[DFT (r2SCAN)] InLiO (P4/mmm), -0.8% (110) biaxial strain: N(E) within ~0.2 eV of EF = 0.117 states/eV per atom
[DFT-PBE] PtNi₃GeSi₃ (Pm), -0.8% (001) biaxial strain: N(E) within ~0.2 eV of EF = 0.342 states/eV per atom, strain energy per atom = 1.452 meV/atom, mean in-plane stress (negative in compression) = -2.050 GPa
[r2SCAN+rVV10] ZrTa₃Si₄ (Pmm2): N(E) within ~0.2 eV of EF = 0.422 states/eV per atom
[optB88-vdW] ZnB4Sn (Pmmm), at 8 GPa: N(E) within ~0.2 eV of EF = 0.218 states/eV per atom
[DFT-PBE] ZrTaNbSi₆ (P2): N(E) within ~0.2 eV of EF = 0.225 states/eV per atom
[DFT-PBEsol] K₂CoNiF₆ (P4/mmm), +1% (001) biaxial strain (remark: doubtful: the cells may be in different spin or electronic states, so their differences needn't come from the stated change): N(E) within ~0.2 eV of EF = 0.596 states/eV per atom, spin polarization around the Fermi energy = -99.73 %, largest atomic spin magnetic moment = 2.724 Bohr magnetons, strain energy per atom = -29.93 meV/atom, mean in-plane stress (negative in compression) = 0.324 GPa
[DFT-PBEsol] WMoN₂ (Pmc2₁): N(E) within ~0.2 eV of EF = 0.412 states/eV per atom
[DFT-PBE] V₆Cu₂CO (P4/mmm), +1.5% (001) biaxial strain: N(E) within ~0.2 eV of EF = 1.079 states/eV per atom, strain energy per atom = 5.662 meV/atom, mean in-plane stress (negative in compression) = 4.972 GPa
[r2SCAN+rVV10] NaMoS₃ (Pm3̄m): N(E) within ~0.2 eV of EF = 0.477 states/eV per atom
[DFT (r2SCAN)] Ag₂AuAl (P3m1), at 2.5 gigapascals: N(E) within ~0.2 eV of EF = 0.181 states/eV per atom, average vF = 11.51 10⁵ m/s
[DFT-PBEsol] NbTaAg₂ (Imm2), at 3 gigapascals: N(E) within ~0.2 eV of EF = 0.632 states/eV per atom, average vF = 4.234 10⁵ m/s
[DFT (LDA)] Sc₃NSe₃ (P6̄2m), ε_[112̄0] = +1.5%, uniaxial: N(E) within ~0.2 eV of EF = 0.073 states/eV per atom
[DFT-PBEsol] Al₃NPSb (P3m1), ε_[112̄0] = +3%, uniaxial: N(E) within ~0.2 eV of EF = 0.256 states/eV per atom, strain energy per atom = 3.141 meV/atom, uniaxial stress σ (positive in tension) = 2.062 GPa
[DFT-PBE] GeRuSe₄ (Cmmm), at 1 gigapascals: N(E) within ~0.2 eV of EF = 0.812 states/eV per atom
[DFT (LDA)] HfZrCl₆ (P312), at 4.5 gigapascals: N(E) within ~0.2 eV of EF = 0.609 states/eV per atom
[DFT-PBE] MnTe (P6₃/mmc) (remark: doubtful): N(E) within ~0.2 eV of EF = 0.206 states/eV per atom
[SCAN] CoNi3 (P63/mmc): N(E) within ~0.2 eV of EF = 1.203 states/eV per atom, spin polarization around the Fermi energy = -78.74 %, largest atomic spin magnetic moment = 2.050 Bohr magnetons; vs expt.: CoNi3 (Fm-3m): ordered moment = 1.9 μB (for Co, neutron diffraction)
[RPBE] L12 Pt₃In (Pm3̄m) (remark: doubtful): N(E) within ~0.2 eV of EF = 0.731 states/eV per atom
[AM05] CdCu₂ (I4/mmm): N(E) within ~0.2 eV of EF = 0.290 states/eV per atom, average vF = 10.95 10⁵ m/s
[DFT-PBEsol] Co₄InTl (P6̄m2): N(E) within ~0.2 eV of EF = 1.792 states/eV per atom, spin polarization around the Fermi energy = -68.18 %, largest atomic spin magnetic moment = 1.443 Bohr magnetons
[DFT-PBE] PtAg₄ (Immm): N(E) within ~0.2 eV of EF = 0.323 states/eV per atom
[vdW-DF-cx] Ti₂IrCo₂Al (Amm2), +0.75% (100) biaxial strain: N(E) within ~0.2 eV of EF = 0.765 states/eV per atom, strain energy per atom = 0.990 meV/atom, mean in-plane stress (negative in compression) = 1.669 GPa
[DFT (r2SCAN)] YCoS3 (Pm-3m): N(E) within ~0.2 eV of EF = 0.864 states/eV per atom
[PBE+D3(BJ)] Sn₂SSe₂Te (P3m1), using the Mo₂SSe₂Te cell parameters: N(E) within ~0.2 eV of EF = 0.487 states/eV per atom